r2SCAN gives orthorhombic EuGa₂ (Imma, No. 74) a Eu local moment of 6.83 μ_B.
r2SCAN gives Lu4Rh7Ge6 (Im-3m) a L* (CIELAB colour) of 80, an a* (CIELAB colour) of -4, a b* value of 9 and a CIELAB chroma C* of 9.
r2SCAN gives rhombohedral Ba₂Pd₂Cu₁₅ (R3̄m, No. 166) an unscreened free-electron (Drude) plasma energy of 3.89 eV, a lowest unscreened intraband plasma energy over electric-field directions of 3.61 eV, a −ε_1/ε_2 at 633 nm of 0.50, a solar absorptance α_s (opaque) of 35 %, a T_vis of a 10 nm film of 31 % and a hyperbolic spectral bandwidth Δ(ħω) of 0.00 eV.
r2SCAN+rVV10 gives triclinic C₂₀H₆F₁₂O₁₂S₄ (P1̄, No. 2) a conduction-band effective mass of 15.00 m_e.
r2SCAN gives monoclinic Y₂Ag₂NpS₆ (C2/m, No. 12) an Ag–S nearest-neighbor distance of 2.51 Å, a Np–S nearest-neighbor distance of 2.69 Å and an Y–S nearest-neighbor distance of 2.74 Å.
r2SCAN predicts that tetragonal Sr₂NiRh₃As₄ (P4̄m2, No. 115) has an imaginary part of the interband dielectric function at 0.5 eV of 59, an imaginary part of the interband dielectric function at 0.75 eV of 39, an imaginary part of the interband dielectric function at 1 eV of 32, an imaginary part of the interband dielectric function at 1.25 eV of 22, an imaginary part of the interband dielectric function at 1.5 eV of 15 and an imaginary part of the interband dielectric function at 2 eV of 9.4.
r2SCAN gives orthorhombic HfNbC (Pmn2₁, No. 31) a G-modulus of 109 GPa, a Young's modulus E of 278 GPa, a ν of 0.28, a ρ of 10.3 g/cm3, a bulk modulus of 205 GPa and a universal anisotropy of 1.2.
r2SCAN predicts that hexagonal V₄ZnGaN₂ (P6̄m2, No. 187) has a formation energy from the elements of -0.81 eV atom⁻¹.
r2SCAN predicts that rhombohedral indium triphosphide (InP₃) (R3̄m, No. 166) has a position of the reflectivity dip of 500 nm and a reflectance R(λ_dip) of 42 %.
r2SCAN gives trigonal Sr₂In₇ (P3̄m1, No. 164) a L* (CIELAB colour) of 85, an a* (CIELAB colour) of 3, a b* value of 1 and a CIELAB chroma C* of 3.
r2SCAN gives tetragonal FeNi₆Sb (P4/mmm, No. 123) a logarithmic volume derivative of the magnetic moment of 0.75 and a bulk modulus of 192 GPa.
r2SCAN shifted to the HSE06 gap predicts that cubic gadolinium oxyhydride (GdHO) (F4̄3m, No. 216) has a photon energy hν at the 10 per micron onset of direct absorption of 5.01 eV, an absorption coefficient at 589 nm from direct transitions of 0.00 per μm and a maximum theoretical PV efficiency for a 0.5-micrometer-thick absorber (direct absorption only) of 0.0 %.